Calculations on Zr₂MnVPt₄ (Cmmm) with DFT (PBEsol) (remark: doubtful) yield a longitudinal speed of sound in a polycrystal of 4.621 km/s, a transverse speed of sound in a polycrystal of 2.443 km/s and an elastic Debye temperature of 324.6 K.

Calculations on Mg4BeCdTe6 (Cm) with DFT (PBEsol) yield a longitudinal speed of sound in a polycrystal of 3.671 km/s, a transverse speed of sound in a polycrystal of 1.795 km/s and an elastic Debye temperature of 190.5 K.

Calculations on Hf2Ti4C3N (C2) with DFT (PBEsol) yield a longitudinal speed of sound in a polycrystal of 6.963 km/s, a transverse speed of sound in a polycrystal of 4.235 km/s and an elastic Debye temperature of 597.2 K.

Calculations on HfCu₃S₄ (P4̄3m) with DFT (PBEsol) yield a longitudinal speed of sound in a polycrystal of 3.510 km/s, a transverse speed of sound in a polycrystal of 1.931 km/s and an elastic Debye temperature of 234.8 K.